Q: What does HSE06 give for O vacancy near the amorphous Al2O3/amorphous InGa3Zn2O8 interface (0.3 Å deep in a-InGa3Zn2O8 from interface 1, bonded to 1 Al, 1 Ga and 1 Zn, for E_F at the valence band edge of a-InGa3Zn2O8 and O2 molecules as the reservoir) (remark: one site in one model; not converged with the cell's size; not checked against measurements)?
A: The formation energy of the defect with charge q = +1 is 1.17 eV.

Task: estimate the HISS result for an extra hydrogen atom in an interstitial position near the boundary between Al2O3 (amorphous) and In2O3(001) (bixbyite) (4.9 Å into the amorphous Al2O3 from interface 2, bonded to 1 O at charge +1, bonded to 2 Al at charge -1, Fermi level at the VBM of bixbyite In2O3, against H2 molecules) (remark: one site in one model; not checked against measurements).
Answer: formation energy of the defect with charge q = +1 -3.83 eV, formation energy of the defect with charge q = 0 2.41 eV and formation energy of the defect with charge q = -1 5.53 eV

Task: estimate the r²SCAN+rVV10//rev-vdW-DF2 result for MoCp2(NH) adsorbed on Mo/N-terminated β-Mo2N(001) (remark: the same calculation in rev-vdW-DF2 missed its lab check; the program warned about an electronic state; some starts fell apart, so it may be short-lived).
Answer: ΔE_form (ref. Mo(s), CH4(g), NH3(g), H2(g)) 9.66 eV

Task: estimate the r2SCAN result for a molecule of N2 occupying an interstice in an amorphous oxide of In and Ga in the atomic ratio 1:2 (relative to N2 gas with E_F at the conduction band minimum, for a void-adjacent site whose q = 0 configuration is molecular N2 with neither N metal-bound) (remark: a learned potential made the glass; not checked against measurements; without dispersion; one site in one model).
Answer: formation energy at charge 0 2.01 eV

Task: estimate the optB88-vdW//rev-vdW-DF2 result for Al(C2H5)2Cp adsorbed on Al/Co-terminated CoAl(110) (remark: the same calculation in rev-vdW-DF2 missed its lab check).
Answer: formation energy (against Al(C2H5)2Cp(g)) -2.81 eV and ΔE_f (vs. Al(s), CH4(g), H2(g)) 5.61 eV

Q: What does RPBE give for the surface vacancy on fcc Al(311) (unreconstructed surface, larger 132-site supercell) (remark: not checked against measurements)?
A: The E_f (relative to bulk) is 0.23 eV.

Task: estimate the HISS result for a-In-Ga-Zn-O (In:Ga:Zn = 1:2:1) containing an Cl_i defect (at a site hosting a chloride anion at q = -1, Cl coordinated to two Zn (2.27 Å, 2.67 Å), E_F = E_C, ½Cl2 reference) (remark: a learned potential made the glass; not checked against measurements; one site in one model).
Answer: formation energy at charge -1 -1.14 eV

Q: What does HSE06 give for a substitutional chlorine impurity (Cl_O) in an amorphous oxide of In and Zn in the atomic ratio 1:2 (site-averaged, E_F at the CBM, relative to ½Cl2 and ½O2) (remark: a learned potential made the glass; not checked against measurements)?
A: The formation energy at charge +1 is 1.21 eV.

Task: estimate the HSE06 result for an N vacancy near the interface of Si3N4 on the polar faces of GaN (5.3 Å into the amorphous Si3N4 from interface 2, the N face, (000-1), of GaN against Si3N4, at a site bonded to 3 Si, Fermi level at the VBM of GaN, against N2 molecules) (remark: one site in one model; not checked against measurements).
Answer: formation energy of the defect with charge q = 0 2.95 eV and formation energy of the defect with charge q = -1 5.55 eV

Task: estimate the rev-vdW-DF2 result for Ir(Me-amd)(CO) adsorbed on Al/Ir-terminated IrAl(110) (Me-amd: N,N'-dimethylacetamidinate) (remark: this method missed its lab check).
Answer: energy of formation from Ir(s), CH4(g), NH3(g), H2O(g) and H2(g) 4.70 eV

Task: estimate the rev-vdW-DF2 result for CH3CO adsorbed on Ir(111) precovered with 15.5 Zn per nm² (1.03 nm² cell) (remark: this method missed its lab check on clean surfaces).
Answer: formation energy w.r.t. CH4(g) + H2O(g) + H2(g) 2.80 eV and shift in adsorption energy vs. the clean surface (positive if weaker) 1.51 eV

Task: estimate the rev-vdW-DF2 result for SiF2N(CH3)2 adsorbed on Ni-terminated δ-Ni2Si(100) (axes b < a < c) (remark: this method missed its lab check).
Answer: E_f vs. CH4(g), NH3(g), SiH4(g), HF(g) and H2(g) -2.98 eV

Task: estimate the r2SCAN result for substitutional N at the O site in low-density amorphous InGaZnO4 (ρ = 5.53 g/cm³) (oxygen position formerly bound to zinc (1.98 Å) and indium (2.15, 2.40, 2.40 Å), electron chemical potential at the CBM, atomic references ½N2 and ½O2) (remark: a learned potential made the glass; not checked against measurements, and a related check on crystals missed; one site in one model).
Answer: formation energy at charge +1 4.69 eV and formation energy at charge -1 4.14 eV

Task: estimate the r2SCAN result for a substitutional nitrogen impurity (N_O) in an amorphous oxide of Ga and Zn in the atomic ratio 1:5 (site-averaged, E_F at the CBM, relative to ½N2 and ½O2) (remark: a learned potential made the glass; not checked against measurements, and a related check on crystals missed).
Answer: formation energy at charge +1 5.56 eV and formation energy at charge -1 3.87 eV

Q: What does rev-vdW-DF2 give for adsorbed RuH(PF2)2 on Ru(0001) (remark: this method missed its lab check; some starts fell apart, so it may be short-lived)?
A: The ΔE_form (ref. Ru(s), HF(g), PH3(g), H2(g)) is -4.87 eV.

Q: What does RPBE//rev-vdW-DF2 give for SiH2Br adsorbed on Si-terminated hexagonal MoSi2(10-11) (remark: the same calculation in rev-vdW-DF2 missed its lab check; some starts fell apart, so it may be short-lived)?
A: The formation energy w.r.t. SiH4(g) + HBr(g) + H2(g) is -0.72 eV.

Q: What does DD-PBE0 give for one F atom replacing one O atom in amorphous In-Ga-Zn oxide (In:Ga:Zn atomic ratio 1:3:6) (site: O, original coordination: 2 Ga (1.82, 1.90 Å) + 1 Zn (2.02 Å), Fermi level: CBM, reference states: ½F2 and ½O2) (remark: a learned potential made the glass; not checked against measurements; one site in one model; a lower form of another sort isn't counted)?
A: The formation energy at charge -1 is -0.17 eV.

Q: What does HISS give for F interstitial in amorphous In-Ga-O (In:Ga = 1:5) (site of a twofold-coordinated fluoride anion at charge -1, F–Ga distances of 1.93 and 1.99 Å, Fermi energy at the conduction band edge, with respect to ½F2) (remark: a learned potential made the glass; not checked against measurements; one site in one model)?
A: The formation energy at charge -1 is -4.11 eV.

Task: estimate the optB88-vdW//rev-vdW-DF2 result for CH2C(O)CHCO adsorbed on Cu(111) (remark: the same calculation in rev-vdW-DF2 missed its lab check).
Answer: formation energy w.r.t. CH4(g) + H2O(g) + H2(g) 6.16 eV

Q: What does rev-vdW-DF2 give for Cp adsorbed on Al/Sc-terminated Al3Sc(111) (remark: this method missed its lab check)?
A: The E_f (vs. CH4(g), H2(g)) is 4.34 eV.

Q: What does rev-vdW-DF2 give for CH2NC/NiSi2(111) (Si-terminated) (remark: this method missed its lab check)?
A: The formation energy w.r.t. CH4(g) + NH3(g) + H2(g) is 3.64 eV.

Task: estimate the HSE06 (relaxed in HSE06) result for one F atom replacing one O atom in amorphous In-Ga-Zn oxide (In:Ga:Zn atomic ratio 1:4:1) (at an O site with original Ga–O bond lengths of 1.88, 1.89 and 2.00 Å, E_F at the CBM, referenced to ½F2 and ½O2) (remark: a learned potential made the glass; not checked against measurements; one site in one model; may include the glass's own relaxation; includes a lasting rearrangement of the glass).
Answer: formation energy at charge +1 -0.32 eV

Task: estimate the RPBE//rev-vdW-DF2 result for Si2 on Si-terminated C54-TiSi2(111) (remark: the same calculation in rev-vdW-DF2 missed its lab check).
Answer: E_f (vs. SiH4(g), H2(g)) 0.15 eV

Q: What does DD-PBE0 give for self-trapped holes (a peroxide at charge +2) in amorphous In-Ga oxide (In:Ga = 2:1) (on atoms within a few Å of an O site at the top of the valence band, originally bonded to In at 2.14 Å, In at 2.19 Å, In at 2.20 Å, In at 2.27 Å, Fermi level at the conduction band minimum, against the perfect film) (remark: a learned potential made the glass; not checked against measurements, and a related check on crystals missed; one site in one model)?
A: The formation energy at charge +2 is 2.96 eV.

Task: estimate the optB88-vdW//rev-vdW-DF2 result for Al(N(CH3)2)F adsorbed on Al-terminated γ-TiAl(110) (remark: the same calculation in rev-vdW-DF2 missed its lab check).
Answer: energy of formation from Al(s), CH4(g), NH3(g), HF(g) and H2(g) -1.79 eV

Q: What does RPBE//rev-vdW-DF2 give for AlCl4/Al3Ta(110) (Al-terminated) (remark: the same calculation in rev-vdW-DF2 missed its lab check)?
A: The ΔE_f (vs. Al(s), HCl(g), H2(g)) is -5.34 eV.

Task: estimate the RPBE//rev-vdW-DF2 result for MoHO2Cl adsorbed on Mo(110) (remark: the same calculation in rev-vdW-DF2 missed its lab check).
Answer: ΔE_form (ref. Mo(s), HCl(g), H2O(g), H2(g)) -3.01 eV

Q: What does r²SCAN+rVV10//rev-vdW-DF2 give for HfHNCl adsorbed on Hf/N-terminated HfN(100) (remark: the same calculation in rev-vdW-DF2 missed its lab check)?
A: The ΔE_form (ref. Hf(s), HCl(g), NH3(g), H2(g)) is -4.00 eV.

Q: What does rev-vdW-DF2 give for C* on Rh(111) with 9.9 pre-adsorbed CO* per nm² (supercell area of 1.01 nm²) (remark: this method missed its lab check on clean surfaces)?
A: The E_f (vs. CH4(g), H2(g)) is 2.15 eV and the shift in adsorption energy vs. the clean surface (positive if weaker) is 0.76 eV.

Q: What does optB88-vdW//rev-vdW-DF2 give for RuCl2 adsorbed on Ru/Si-terminated CsCl-type RuSi(110) (remark: the same calculation in rev-vdW-DF2 missed its lab check)?
A: The ΔE_f (vs. Ru(s), HCl(g), H2(g)) is -1.18 eV.

Task: estimate the r²SCAN+rVV10//rev-vdW-DF2 result for adsorbed CCHCHCHC on Ni(111) (remark: the same calculation in rev-vdW-DF2 missed its lab check).
Answer: E_f (vs. CH4(g), H2(g)) 5.95 eV

Task: estimate the r2SCAN result for a-In-Ga-Zn-O (In:Ga:Zn = 2:1:3) containing an O_i defect (at a site where it rests at charge 0 as a peroxide ion, with O bonded to In at 2.16 Å, In at 2.25 Å, In at 2.29 Å, and O bonded to Zn at 2.07 Å, Zn at 2.10 Å, Fermi level at the conduction band minimum, against ½O2) (remark: a learned potential made the glass; not checked against measurements, and a related check on crystals missed; a single hole may be bound too weakly; one site in one model; a lower form of another sort isn't counted).
Answer: formation energy at charge -1 0.51 eV